Fe3PtN (Pm-3m); r²SCAN; cell volume per atom: 11.4 A^3/atom
YRh6B4 (P-6m2); r²SCAN; cell volume per atom: 11.9 A^3/atom
CaNiOsSi2 (I-4m2, #119); r2SCAN+rVV10, from the optical spectrum; intraband plasma frequency: 4.27 eV
ordered Mg0.5Zn0.5Te (F-43m, #216); r²SCAN; cell volume per atom: 31.2 A^3/atom
Ba3CaMoO7 (P2/m, #10); r²SCAN; calculated Kane energy E_P of the lowest direct interband transition: 0.02 eV
KPdBi (Cmcm, #63); r2SCAN+rVV10; crystal density: 7.16 g/cm3; energy above the convex hull of competing phases: -20 meV/atom; E_coh: 3.06 eV/atom; electronic density of states at the Fermi level N(E_F): 0.04 per eV per atom
GaBr2O4(ClO2) (C2, #5); r²SCAN; calculated smallest direct gap: 2.56 eV
NaTlBi2S4 (P2/m); HSE; calculated bandgap: 0.57 eV
Sr2CdP2 (Pmmn, #59); r²SCAN; mean effective mass m* of the heavier charge carrier: 0.35 m₀
lead(II) oxide (PbO) (Pmn2_1, #31); r2SCAN+rVV10, at 0 K, by one route; spontaneous polarization: 45.5 μC/cm2
defect chalcopyrite cadmium indium selenide (I-4, #82); DD-r2SCANH with spin-orbit coupling; DD-r²SCANH direct–fundamental gap difference E_g,dir − E_g: 0.00 eV
BaBe2(PO4)2 (C2/c, #15); r²SCAN (remark: without LO-TO splitting); ω_max(Γ): 1196 1/cm